Calculated properties

According to r2SCAN+U and HSE06, Au3FeO6 (space group C2/m, No. 12) has a total (electronic + ionic) dielectric constant of 11.4.
According to r2SCAN and r2SCAN+rVV10, C12H6N2O4Pb (space group Pmn2_1, No. 31) has a total (electronic + ionic) dielectric constant of 7.1.
According to r²SCAN, YZn3N3 (space group P63/mmc) has a total (electronic + ionic) dielectric constant of 21.1.
According to r2SCAN+U and HSE06, NiCrO(PO4) (space group C2/c) has a total (electronic + ionic) dielectric constant of 7.7.